rev-vdW-DF2 run on cyclo[C(CHCH₃)CHCHCHCH](ads) on CoSi₂(110), Co/Si-terminated finished: zero-point energy change on adsorption = 0.03 eV, net Bader charge on the adsorbate = -2.30 e, work function change on adsorption (one adsorbate per 1.21 nm²) = -0.73 eV, highest harmonic wavenumber of the adsorbate = 3028 cm-1
rev-vdW-DF2 run on adsorbed AlH₂(acac) on the cobalt (0001) surface, acac: acetylacetonate (remark: some starts fell apart, so it may be short-lived) finished: zero-point energy change on adsorption = -0.06 eV, net Bader charge on the adsorbate = -0.19 e, work function change on adsorption (one adsorbate per 0.85 nm²) = -1.09 eV, highest harmonic wavenumber of the adsorbate = 3043 cm-1
rev-vdW-DF2 run on AlCl₂F on Al-terminated ZrAl₃(110) with the ZrAl₃-type (D0₂₃) structure finished: zero-point energy change on adsorption = 0.01 eV, net Bader charge on the adsorbate = -1.28 e, work function change on adsorption (one adsorbate per 1.47 nm²) = 0.33 eV, highest harmonic wavenumber of the adsorbate = 473 cm-1
rev-vdW-DF2 run on Al(iPr-amd)(CH3)2 adsorbed on Al/Cu-terminated θ-CuAl2(101), iPr-amd: N,N'-diisopropylacetamidinate finished: zero-point energy change on adsorption = 0.03 eV, net Bader charge on the adsorbate = -0.40 e, work function change on adsorption (one adsorbate per 1.88 nm²) = -0.74 eV, highest harmonic wavenumber of the adsorbate = 3087 cm-1
rev-vdW-DF2 run on CH₃NH₂ adsorbed on Ti₅Si₃(0001) exposing both Si and Ti atoms (remark: the program warned about an electronic state) finished: zero-point energy change on adsorption = 0.08 eV, net Bader charge on the adsorbate = 0.03 e, work function change on adsorption (one adsorbate per 1.44 nm²) = -0.63 eV, highest harmonic wavenumber of the adsorbate = 3401 cm-1
rev-vdW-DF2 run on C₆H₆ adsorbed on the Pt(111) surface finished: zero-point energy change on adsorption = 0.01 eV, net Bader charge on the adsorbate = 0.17 e, work function change on adsorption (one adsorbate per 1.29 nm²) = -1.15 eV, highest harmonic wavenumber of the adsorbate = 3065 cm-1